Q: What does r2SCAN+rVV10 give for the etch step Cl(g) → Cl (on the site's own Si), with the surface's Si-Si and Si-Si (the named bond) parted (the first reaction of Cl• near the Si-Si back bond of (*Si)2SiCl2; once the site has reacted with 1 Cl2) on Cl-terminated Si(111) with one Cl per top-layer Si atom (1.15 nm² slab cell) (remark: an adsorbed atom starts beneath the surface; includes the strain of a crowded layer)?
A: The ΔZPE of activation from the adsorbed state is -0.01 eV.

Q: What does r2SCAN+rVV10 give for the ligand transfer O* + NbF5 → O-NbF4* + F*, which hands F to a top Hf atom (originally bonded to 6 O) on clean monoclinic HfO2(-111) surface (1.31 nm² slab cell)?
A: The ΔZPE of activation from the adsorbed state is 0.00 eV, the ZPE(TS) − ZPE(separated reactants) is 0.04 eV, the ZPE correction to E_ads before reaction is 0.04 eV and the zero-point vibrational energy correction to the reaction energy, separated reactants to product is 0.05 eV.

Q: What does r2SCAN+rVV10 give for the reaction C3H8(g) → CH(CH3)2* + H* (dissociative adsorption) at two neighbouring atoms of a step's edge (bare C and bare C) on 4H-polytype SiC, (0001) surface with bilayer steps, remaining dangling bonds terminated by H (in-plane supercell area 2.62 nm²)?
A: The zero-point vibrational energy (ZPVE) correction to the barrier height, measured from the adsorbed state is -0.17 eV, the zero-point correction to E_TS, with the separated reactants as the zero of energy is -0.18 eV, the ZPE(adsorbed state before reaction) − ZPE(separated reactants) is -0.01 eV and the zero-point vibrational energy (ZPVE) correction to the reaction energy of the product relative to the separated reactants is 0.02 eV.

Task: estimate the r2SCAN+rVV10 result for the reaction S-H* + SiMe3(NMe2) → S-SiMe3* + HNMe2 (first ligand exchange) on Ge(100)-(2×1), with one SH and one H on each dimer, and every SH on the same side of the row (1.28 nm² cell) (remark: the saddle covers only part of the step).
Answer: zero-point correction to the activation barrier (from an intermediate) 0.03 eV and zero-point correction to E_TS, with the separated reactants as the zero of energy 0.12 eV

Q: What does r2SCAN+rVV10 give for the etch step (*O)3Ge(OH) + HF(g) → (*O)3GeF + H2O(g) (HF replacing OH; Ge in place of the reacting Si atom) on α-cristobalite SiO2 cut along the (101) plane and hydroxylated to 4.9 Q³ Si–OH groups per nm² (A_cell = 1.63 nm²)?
A: The ZPE correction to E_a (adsorbed state → TS) is -0.07 eV, the ZPE correction to E_TS (referenced to the separated reactants) is 0.02 eV, the ΔE_ZPE of adsorption into the pre-reaction state is 0.09 eV and the vibrational zero-point energy of the separated products relative to that of the separated reactants is 0.00 eV.

Q: What does r2SCAN+rVV10 give for the reaction WF6 → WF5* + F* (dissociative adsorption) on Ru(0001)-(2×2)-O surface (0.25 ML, hcp sites) (in-plane supercell area 1.01 nm²) (remark: the saddle covers only part of the step)?
A: The zero-point correction to the activation barrier (from an intermediate) is 0.00 eV and the zero-point correction to E_TS, with the separated reactants as the zero of energy is -0.01 eV.

Task: estimate the r2SCAN+rVV10 result for the reaction BH2* → BH* + H* (decomposition of an adsorbed fragment; the group's H moves to a surface Si atom that is three or more bonds from its site, and its B atom bonds to a surface Ge atom that is bonded to its site) at the two atoms of one dimer (Ge-BH2 and Ge-H) on otherwise uncovered silicon (001) surface with 2×1 periodicity (in-plane supercell area 2.36 nm²) (remark: the surface rearranged as it relaxed).
Answer: zero-point energy correction to the activation energy -0.11 eV

Q: What does r2SCAN+rVV10 give for the etch step *Al + *OH + HBr(g) → *Al-Br + H2O(g) (HBr turning OH into H2O) on OH/H-terminated AlN(10-10) (one OH per surface Al, one H per surface N) (A_cell = 0.93 nm²) (remark: the saddle covers only a later part of the step; the surface is metastable, as it has a lower form)?
A: The zero-point correction to the activation barrier (from the start of the path) is 0.02 eV and the ZPE correction to E_TS (referenced to the separated reactants) is 0.15 eV.